gaseous SnCl4(py), name: tetrachloro(pyridine)tin; ωB97X-D3(BJ); widest angle at tin between Sn–Cl and Sn–N bonds: 177 °
gaseous SnCl4(NHMe2)⁻, doublet, anion of: tetrachloro(dimethylamine)tin; ωB97X-D3(BJ); widest angle at tin between Sn–Cl and Sn–N bonds: 177 °
gaseous SnCl3(NEtMe), name: trichloro(ethylmethylamido)tin; ωB97X-D3(BJ); widest angle at tin between Sn–Cl and Sn–N bonds: 114 °